According to HSE06+D3, A15 Ti3Ir (Pm-3n) has a spin moment of Ti of 0.33 μB.
At the DFT-HSE06 level, TiOBr (Pmmn) shows a spin moment of Ti of 0.68 μB.
At the BEEF-vdW level, B2 NiTi shows a spin moment of Ti of 0.00 μB and a spin moment of Ni of 0.00 μB.